## hydrogen-terminated silicon (100)-(2×1) with singly capped dimer atoms, modified by adding 5.1 × 10¹⁴ cm⁻² of HF, recoil ejection of SiF3 from the surface, kick along the outward normal to the group SiF3 as a whole, which has 1 Si-Si bond to the surface and whose Si lies 1.48 Å below the highest atom, 1.18 nm² cell at 0 K, one trajectory after a recoil of 5.412 eV
r2SCAN molecular dynamics results
normal component of the SiF<sub>3</sub> kinetic energy after 14.8 fs: 4.86 eV
normal component of the SiF<sub>3</sub> kinetic energy after 31.3 fs: 3.85 eV
normal component of the SiF<sub>3</sub> kinetic energy after 49.3 fs: 2.81 eV
normal component of the SiF<sub>3</sub> kinetic energy after 71.8 fs: 1.75 eV
normal component of the SiF<sub>3</sub> kinetic energy after 100.3 fs: 0.81 eV
normal component of the SiF<sub>3</sub> kinetic energy after 164.8 fs: 0.07 eV